{"compound": "WCaO4", "space_group": "P2/c, #13", "measured": "WCaO4 (I41/a): density 6.12 g/cm³ (293 K)", "method": "DFT-r2SCAN", "mass per unit volume [g/cm³]": 6.266, "mean distance to the closest neighbouring atom [Å]": 1.907, "unit-cell edge length a [Å]": 5.161, "unit cell dimension b [Å]": 5.715, "c [Å]": 5.189, "lattice parameter β (conventional cell) [°]": 94.26}
{"compound": "BaY2Si6", "space_group": "R-3m", "method": "DFT-PBEsol", "mass per unit volume [g/cm³]": 4.399, "mean distance to the closest neighbouring atom [Å]": 2.614, "unit-cell edge length a [Å]": 7.122, "c [Å]": 12.47, "mean Ba-site bond distance (CN = 12) [Å]": 3.166}